First-principles data

Calculations on Al₆Ni₃Pt₂Ir (P4mm, tetragonal) with LDA (remark: doubtful: a reported test of magnetic order or of stability may not show what is said of it) yield a DOS near E_F (about ±0.4 eV) of 0.390 states/eV per atom.
With r2SCAN+D3(BJ), we obtain for Pt₃SSe₃Te₂ (Cm, monoclinic) a cell parameter a of 12.23 Å, a b lattice parameter of 3.811 Å and a c-axis length of 8.459 Å.
With PBEsol, we obtain for Zn₄Cr₃Hf₅N₄ (Cm, monoclinic) a net magnetic moment μ of 0.20 μ_B/atom.
Calculations on SnFeMnTa (F4̄3m, cubic) with PET-OMat-S (machine-learned potential) yield a compression modulus of 217 GPa.
With LDA, we obtain for Va_In (q = 0) in InCuAg₄ (P3m1, trigonal) (supercell size: 24 atoms) a DOS near E_F (about ±0.4 eV) of 0.311 states/eV per atom.
Calculations on Cl_S in NiAs-type niobium monosulfide (P6₃/mmc, hexagonal) (sublattice concentration 1/18) with r2SCAN+SOC yield a substitution energy of 1.70 eV.
With PBEsol, we obtain for Sc₅Sb₄Se (I4/m, tetragonal) a mean atomic volume of 23.5 Å^3/atom.
Calculations on the InAg₂MgBa(100) surface (I4̄m2, tetragonal) (6.8 Å thick film) with PET-MAD-S 1.6 (machine-learned potential) yield a surface energy γ of 0.73 J/m2.
Calculations on ZnBeMgTe₃ (P3m1, trigonal) with PBEsol yield a ΔE_f of -0.47 eV atom⁻¹.
With PET-OMat-S (machine-learned potential), we obtain for Pd₂Se₃S (P3̄m1, trigonal) (remark: doubtful: it includes the strain energy of another functional's geometry) a ΔE_f of -0.25 eV atom⁻¹.
With r2SCAN, we obtain for Cᵢ (q = 0) in Bi₂SnY₄ (I4̄2d, tetragonal) (supercell size: 28 atoms) a largest displacement magnitude among host-lattice atoms of 0.629 Å.
With r2SCAN+rVV10, we obtain for Pd_Pt (site 3 of 3) in Pt₅Co₃ (P4/mmm, tetragonal) (with 5% palladium) a DOS near E_F (about ±0.4 eV) of 0.783 states/eV per atom, a spin polarization near the Fermi level of -50.92 %, a net spin magnetic moment per cell of 31.63 μ_B and a maximum local spin moment of 2.235 μ_B.
Calculations on a (100) slab of Co₅Ta₄ (~12 Å thick ({110} of the parent cubic lattice), outermost Co replaced by Ni) with HSE06 yield a computed VBM–CBM gap of 0.00 eV.
With MACE-MPA-0 (machine-learned potential), we obtain for Sc5Co4Sn (P4/mmm) a compression modulus of 98 GPa.
Calculations on the (111) surface of CmO2 (Fm-3m) (9.3 Å film) with HSE06 yield a net magnetic moment μ of 2.00 μ_B/atom.
With r2SCAN, we obtain for the HfY₂P₃(100) surface (I4/mmm, tetragonal) (11.6 Å thick film) a surface energy γ of 1.51 J/m2.
With HSE06, we obtain for the Cu₄Ag₅(101̄0) surface (P31m, trigonal) (12.4 Å thick film) a DOS near E_F (about ±0.2 eV) of 0.235 states/eV per atom.
With r2SCAN, we obtain for In₃Cu₈Ag (Cm, monoclinic) a DOS near E_F (about ±0.4 eV) of 0.358 states/eV per atom.
Calculations on Al₁₀CuPtW₄ (I4/mmm, tetragonal) with PBEsol yield a compression modulus of 169 GPa.
Calculations on Si substituting for P in H2MnP2O7 (C2/c) (1 in 8) with HSE06 yield a computed largest energy gap near the Fermi level of 2.084 eV, a computed ε(lowest unoccupied) − ε(highest occupied) of 1.173 eV, a net spin magnetic moment per cell of 19 μ_B and a maximum local spin moment of 4.366 μ_B.
With SCAN, we obtain for pyrite-type GeN₂ a computed VBM–CBM gap of 2.88 eV.
Calculations on the (11-20) surface of KGeVCl6 (P312) (13.0 Å film) with HSE06 yield an avg. NN distance r_NN of 2.426 Å, a geometric slab thickness excluding atomic radii of 12.89 Å and a smallest interatomic separation of 2.214 Å.
Calculations on CsTl2H3F6 (C2/m) with r2SCAN yield a mean atomic volume of 20.4 Å^3/atom.
With PBEsol+DMFT, we obtain for a neutral Se-on-Ni antisite in MnNiSe2 (P-3m1) (36-atom cell) a largest lasting magnetic moment of any d shell in the paramagnetic regime of 4.201 μ_B and a max. instantaneous d moment of 4.279 μ_B.